1. silicon dangling bond back-bonded to three oxygen atoms near the interface of SiO2 with Si0.75Ge0.25(001) coherently strained to Si, 3.6 Å into the amorphous SiO2 from interface 2, total charge 0, reaction: Si• + NH3 → Si-NH2 + H: RPBE (remark: one path at one site in one model; the bonds that change differ from those named; an end point may not be fully relaxed; the products have a lower arrangement; not checked against measurements) energy of the transition state relative to the final state 0.02 eV
2. hydroxylated anatase TiO2(001), with 4.7 terminal OH per nm², surface Ti atom (bonded to 4 O, and to O of the adsorbate; 1.5 Å below the adsorbate-free surface's top heavy atom) beside reacted acetone (turned into C3H7O2 (with OH from the slab, on Ti)), coverage 0.78 per nm²: r2SCAN ΔSCF on r2SCAN+rVV10 geometries (remark: the real surface's full reconstruction is left out; other products may be lower; less sure for a transition metal in a compound) titanium 2p3/2 core-electron binding energy shift (ΔCEBE) from the same level in the substrate -0.37 eV, initial-state term of ΔEB(Ti 2p3/2) relative to the substrate line -0.59 eV, final-state relaxation term in BE(Ti 2p3/2) − BE(substrate Ti 2p3/2) 0.22 eV
3. amorphous SiO2 with 4.1 OH per nm², band of the umbrella of CH3 bonded to N (2 modes per cell) at the reacting site before the step (O)2Hf(NEtMe)2* + H2O → (O)2Hf(NEtMe)(OH)* + HNEtMe (earlier: Hf(NEtMe)4 binds at O-H and loses NEtMe as HNEtMe, then the grafted group loses NEtMe as HNEtMe to another O-H), 1.5 nm² cell: r2SCAN+rVV10 (remark: such values missed their lab check in r2SCAN+rVV10; one small patch, and a learned potential made the glass) intensity-weighted centroid of the harmonic frequencies 1438 1/cm
4. fluorite CaF2, interstitial Cu (Cu_i) diffusion, path: the lowest for long-range travel, charge +2: r2SCAN meta-GGA (remark: a rival form or path lies close; the supercell may bias an open shell's anisotropy; not checked against measurements) Em(ΔV/V0 = -1.5%, hydrostatic strain) 2.160 eV, Em(ΔV/V0 = +1.5%, hydrostatic strain) 1.960 eV, lowest migration barrier over all orientations under -2% biaxial strain in the (001) plane 2.101 eV, lowest migration barrier over all orientations under +2% biaxial strain in the (001) plane 1.768 eV, activation energy for migration in the most favorable orientation, uniaxially stressed along [110] to -1% strain 2.067 eV, activation energy for migration in the most favorable orientation, uniaxially stressed along [110] to +1% strain 2.030 eV
5. zinc-blende GaP (space group F-43m), vacancy of Ga next to a vacancy of P, charge -2: r2SCAN meta-GGA average Bader charge of 4 Ga atoms 4.0 Å from the defect center 0.77 e, Bader atomic charge at a single Ga site (distance to defect centre: 4.7 Å) 0.78 e, average Bader charge of 2 Ga atoms 4.8 Å from the defect center 0.78 e
6. In-Zn-O in the amorphous phase (In:Zn at. ratio 1:5), O atom (neighbours Zn at 1.93 Å (which has 4 O), Zn at 1.95 Å (4 O), Zn at 1.99 Å (4 O), Zn at 2.04 Å (3 O); 2.34 Å from the defect) at an O vacancy holding one H (charge -1; as H on metal; the missing O was bonded to 1 In and 3 Zn; nearest metals Zn at 1.6 Å, Zn at 1.9 Å, In at 2.1 Å, Zn at 2.5 Å and Zn at 3.1 Å): HSE06 ΔSCF on r2SCAN geometries (remark: not checked against measurements; a learned potential made the glass; it may ionize in a larger cell; metals trap two of the electrons, and in HSE06 such forms are almost never as stable as charge +1; without the cell's charged background, about 0.2 eV higher per unit of positive charge) ΔEB(O 1s) with respect to the pristine-film O average -0.06 eV
7. H at an interstitial site in amorphous In-Si-Zn oxide (In:Si:Zn = 3:1:2 at. ratio), 145-atom supercell, sample 4, EF at the CBM, referenced to ½H2: HSE06 (relaxed in HSE06) (remark: a learned potential made the glass; the activation energy is too high, to judge by measurements on In-Ga-Zn oxides) E_f + Em (lowest formation energy, long-range migration barrier), q = +1 0.28 eV
8. gas-phase dissociative electron attachment e⁻ + S(NEtMe)2 → S(NEtMe)⁻ + NEtMe: r2SCAN-D4//ωB97X-D3(BJ) (remark: not checked against measurements) thermochemical threshold Eth(0 K) 0.62 eV
9. Ag interstitial in a-Si3N4, charge state +1, averaged over cells: HSE06 on r2SCAN geometries (remark: not checked against measurements; a learned potential made the glass; a lower path may be missing; the guest binds to a flaw of the glass in some cells) Em for migration 10 Å away from the lowest-energy site 3.52 eV
10. amorphous Si2N2O with NH2, OH and NH surface densities of 1.7, 3.4 and 3.4 nm⁻², respectively, etch step (*O)2Si(OH)2 + H2O(g) → (*O)Si(OH)3 + *OH (H2O breaking the Si-O back bond; once the site has reacted with 1 H2O), Si site with initial Si-O bond lengths of 1.60, 1.63, 1.63 and 1.63 Å, cleavage of the 1.60 Å bond, 1.18 nm² surface cell: r2SCAN+rVV10 (remark: one patch of a glass that a learned potential made; one site of one small amorphous model; the surface is metastable, as it has a lower form) Hirshfeld charge on the reacting H atom at the transition state 0.11 e
11. zinc-blende GaAs (space group F-43m), C on As's site next to a vacancy of As, net spin 1 μB at charge -1 and 0 μB at charge -2: DD-r2SCAN (remark: one charge is never the lowest (negative U); the pair isn't bound at some charges; one vibration describes it poorly; the carrier changes its orbital on the way; such barriers missed their lab check, and real ones can be far lower) ΔEb for electron capture, q = -1 (classical, from potential energy curves along the configuration coordinate) 0.10 eV, activation barrier for capture of an electron at charge -1, Marcus model 0.07 eV, Marcus barrier for hole capture in charge state -2 0.17 eV
12. surface step NiCl2* → NiCl* + Cl* on the Ni termination of δ-Ni2Si(100) (cell axes b < a < c) covered beforehand with 7.6 CH3 per nm², A = 1.05 nm²: harmonic transition-state theory on rev-vdW-DF2 (remark: this method missed its lab check on clean surfaces' barriers; the surface itself rearranges; the layer rearranges into a higher form than its reference, and a lower one may exist; the saddle has no imaginary mode on a rigid slab; the search may have missed a lower arrangement of the layer) log10(k_rev/s⁻¹) at 300 °C, per site at unit coverages 5.6
13. single Ru adatom on single-layer WS2 with its in-plane lattice constant expanded by 1.5% in both directions: r2SCAN+rVV10 dTS(ad–S), shortest, lowest-barrier hop 2.32 angstrom, hTS of the easiest hop (zero at the clean surface's outermost atom) 1.61 angstrom, Bader charge at the transition state for the most favourable hop 0.35 e, magnitude of the adatom's Hirshfeld magnetic moment (spin only) at the easiest hop's transition state 1.64 Bohr magnetons
14. cyclo[C(CH(CH2)(CH3))CHCHC(CH3)CHCH]* + O* → cyclo[C(C(CH2)(CH3))CHCHC(CH3)CHCH]* + OH* on Ru(10-15): harmonic transition-state theory on RPBE//rev-vdW-DF2 (remark: a lower path, on which other bonds change too, may exist) log10 of the forward rate constant in s⁻¹ at 200 °C, per site at unit coverages -9.8, log10 of the forward rate constant in s⁻¹ at 300 °C, per site at unit coverages -5.9, log10 of the forward rate constant in s⁻¹ at 400 °C, per site at unit coverages -3.1, log10(k_rev/s⁻¹) at 300 °C, per site at unit coverages -7.2
15. clean (110) surface of InAs, etch step *InCl2 + Cl2(g) → *InCl2-Cl + Cl (on 1 As) (Cl2 splitting its Cl-Cl bond; once the site has reacted with 2 Cl2), cell area 1.57 nm²: rev-vdW-DF2//r2SCAN+rVV10 (remark: not checked against measurements) adsorption energy before reaction (negative if bound) -0.66 eV, reaction energy of the same dissociation from separated reactants to the lowest-energy product found (bonding may differ from the equation) -2.29 eV
16. (001)Si/HfSiO4 structure, O atom (bonded to 1 Si at 1.69 Å and 2 Hf at 2.13 to 2.19 Å; 5.4 Å from the defect's centre; 3.1 Å into the amorphous HfSiO4 from the interface) at an O vacancy (charge 0; 2.8 Å into the amorphous HfSiO4 from the interface) in a stack: PBEsol ΔSCF on HSE06 geometries (remark: atoms' shifts narrowly missed their lab check; one small model of the interface; includes a wider rearrangement of the stack; atoms move off their sites) O 1s core-level shift (CLS) referenced to the same atom in the defect-free cell 1.05 eV, O 1s initial-state shift referenced to the same atom without the defect 1.24 eV, final-state (screening) contribution to the O 1s binding energy shift relative to the same atom in the defect-free structure -0.19 eV
17. hydroxylated m-HfO2(-111) with 2.3 terminal OH, 2.3 bridging OH and 2.3 H2O per nm², O atom (in C9H21O3Ti; bonded to C and Ti, and to Hf of the surface) of the adsorbed product of the step O-H* + Ti(OiPr)4 → O-Ti(OiPr)3* + iPrOH, adsorbate coverage of 0.76 per nm²: HSE06 ΔSCF on r2SCAN+rVV10 geometries (remark: not checked against measurements; the product may have lower forms) ΔEB(O 1s) relative to O bonded to C and Ti in the free TTIP molecule -0.45 eV
18. α-AlF3(01-12) at its sixfold-coordinated site, ligand transfer F* + AlH(CH3)2 → H* + AlF(CH3)2, which hands H to a top Al atom (originally bonded to 6 F), cell area 1.92 nm²: ωB97M-V//r2SCAN+rVV10 (remark: r2SCAN+rVV10 missed its lab check on barriers; a higher saddle may lie on the way; a lower path may exist) transition-state energy relative to the initial state of the path 1.07 eV, transition-state energy relative to the separated reactants -0.68 eV, Ea,rev (from the adsorbed products) 2.14 eV, highest overall barrier between any state and a later state, with the desorption step counted 2.81 eV
19. gaseous Sn(OOH)Cl: ωB97X-D3(BJ) permanent dipole moment 2.14 D
20. bimolecular oxidative-addition reaction between NiCl2(g) and CH3CH2I(g) producing Ni(C2H5)Cl2I(g): ωB97M-V//ωB97X-D3(BJ) (remark: this method missed its lab check on activation energies; backside and radical paths weren't searched) enthalpic barrier at 298 K from infinitely separated reactants along the triplet reaction path 116.7 kJ/mol
21. Zr(C2H5)I3 on Al-terminated D0₂₃-ZrAl3(110): rev-vdW-DF2 net Bader charge of the adsorbate -1.29 e, adsorbate-induced work function change, one adsorbate per 1.47 nm² -0.07 eV, highest harmonic vibrational frequency of the adsorbate 2997 1/cm
22. Nb (space group Im-3m), interstitial Mn (Mn_i) diffusion: r2SCAN meta-GGA (remark: not checked against measurements; a lower path may be missing) transition-state solution energy of Mn, highest saddle, vs. elemental bulk Mn 2.85 eV
23. a single Ti adatom on Ta(110) under 3% of biaxial tension: transition-state theory on RPBE with r2SCAN+rVV10's prefactor (remark: not checked against measurements; functionals disagree on its spin) jump rate per path along the easiest diffusion direction at 25 °C 7.7e+06 s⁻¹, jump rate per path along the easiest diffusion direction at 100 °C 9.8e+07 s⁻¹, jump rate per path along the easiest diffusion direction at 250 °C 1.8e+09 s⁻¹, jump rate per path along the easiest diffusion direction at 400 °C 8.8e+09 s⁻¹
24. Ga-Zn-O in the amorphous phase (Ga:Zn at. ratio 1:5), Zn atom (bonded to 4 O; 3.34 Å from the defect) at an O vacancy holding one H (charge +1; as H on metal; the missing O was bonded to 2 Ga and 1 Zn; nearest metals Ga at 1.7 Å, Zn at 2.0 Å, Ga at 2.9 Å, Zn at 3.1 Å and Ga at 3.4 Å): HSE06 on r2SCAN geometries (remark: such values missed their lab check; a learned potential made the glass) zinc-67 quadrupolar coupling C_Q -20.6 MHz